Computed values

Task: estimate the DFT (PBEsol) result for YLuO3 (yttrium lutetium oxide) (Pnma).
Answer: theoretical E_gap 4.3 eV

Q: What does SevenNet-l3i5 (machine-learned potential) give for Ge3S2Se (P4/mmm)?
A: The enthalpy of formation is -0.2 eV/atom.

Q: What does DFT (LDA) give for ZrMoNi2Ge4 (zirconium molybdenum nickel germanide) (P4mm)?
A: The theoretical E_gap is 0.0 eV.

Task: estimate the DFT (PBEsol) result for BaAl2O4 (C2).
Answer: cell parameter a 8.984 Å, b 5.189 Å, c lattice constant 8.871 Å, ρ 4.101 g/cm³, average nearest-neighbor distance 1.899 Å and β (conventional cell) 90.59 deg
Measurements on BaAl2O4 (P63) find a density of 3.99 g/cm³.

Q: What does DFT (PBEsol) give for RbNaCdSe2 (I-4m2)?
A: The volume is 28 Å^3/atom.

Q: What does SOGGA11 give for HfMoSi2C4 (P3m1)?
A: The volume is 12 Å^3/atom.

Q: What does DFT (r2SCAN) give for Pt2ZnB (platinum zinc boride) (Imma)?
A: The enthalpy of formation is -0.2 eV/atom.

Task: estimate the DFT (r2SCAN) result for tetragonal TlInTe2 (external pressure of 3 GPa) (remark: without LO-TO splitting).
Answer: highest optical phonon frequency at Γ 196 cm^-1